First-principles data

According to LDA, RuPtCuAl (F-43m) has an average DOS within approximately ±0.2 eV of the Fermi level of 0.929 states/eV per atom and a Fermi velocity averaged over the Fermi surface of 3.340 10⁵ m/s.

At the rVV10 level, SnGe2 (P-3m1) (-1% biaxial strain in the (0001) plane) shows an average DOS within approximately ±0.2 eV of the Fermi level of 0.059 states/eV per atom.

According to PBEsol+D3(BJ), tetragonal SiS2 (I-42d) (+1.6% biaxial strain in the (110) plane, other dimensions held) has a theoretical E_g of 3.16 eV.

According to r²SCAN, ordered Mg0.4Cd0.6S (R-3m) (+1% biaxial strain in the (10-10) plane) has a theoretical E_g^dir of 1.872 eV.